| Crystal | Symmetry | System | Functional | Remark | Result | observed |
|---|---|---|---|---|---|---|
| AuTi7 | P4/mmm, #123 | - | GFN1-xTB (tight binding) | - | volume per atom 17.1 Å^3/atom | - |
| NbLa2KO6 | C2/m, #12 | ε_biax = +3% in the (010) plane | optB88-vdW | - | calculated direct band gap 3.698 eV | - |
| TiHf3CN3 | Pm-3m, #221 | - | PET-OMAD-S (machine-learned potential) | - | enthalpy of formation -1.72 eV/atom | - |
| CaPt3Ga4 | P4/mmm | - | PET-OMAD-S (machine-learned potential) | - | softest optical mode frequency at q = 0 (negative if unstable) 53.74 cm⁻¹ | - |
| rutile SnO2 | P42/mnm, #136 | +4.5% shear deformation between [100] and [001] | PBEsol on HSE06 bands + SOC | - | electron mobility averaged over all directions at 300 K 369.5 cm2/V·s | unstrained SnO2 (P42/mnm): electron mobility 240 cm²/(V s) (approximate) |
| ZnRh2Ba2 | R-3m, #166 | ε_biax = -0.8% in the (0001) plane | PET-OMat-S (machine-learned potential) | - | volume per atom 34.0 Å^3/atom | - |
| MgCa4Te4S | Immm, #71 | - | DFT (LDA) | - | enthalpy of formation -1.64 eV/atom | - |
| Lu4N2O3 | C2/m, #12 | - | SevenNet-l3i5 (machine-learned potential) | - | enthalpy of formation -2.69 eV/atom | - |
| CrAs2 | P-6m2, #187 | - | DFT (LDA) | - | calculated E_gap 0.00 eV | - |
| Sr2SiSe5 | Cm, #8 | at the lattice parameters of Ba2SiSe5 | SevenNet-l3i5 (machine-learned potential) | - | softest optical mode frequency at q = 0 (negative if unstable) 32.71 cm⁻¹ | - |
| SnZrS2Se2 | Imm2, #44 | - | PET-OMAD-S (machine-learned potential) | - | incompressibility 37 GPa | - |
| BaSrAu | P2/m | - | r²SCAN+SOC | - | density of states within about 0.4 eV of the Fermi energy 0.814 states/eV per atom | - |
| SnRu2Mn | P4/mmm, #123 | - | MACE-MPA-0 (machine-learned potential) | - | highest Γ-point phonon frequency of the simulation cell 254.2 cm⁻¹ | - |
| Ti4Fe | I4/m | - | DFT (r2SCAN) | without LO-TO splitting | top zone-centre optical mode 283 cm⁻¹ | - |
| Cd4Pd2GaAl | P-6m2 | - | SevenNet-l3i5 (machine-learned potential) | - | incompressibility 83 GPa | - |
| HgCaSrP2 | Cmc21, #36 | - | DFT (r2SCAN) | without LO-TO splitting | top zone-centre optical mode 280 cm⁻¹ | - |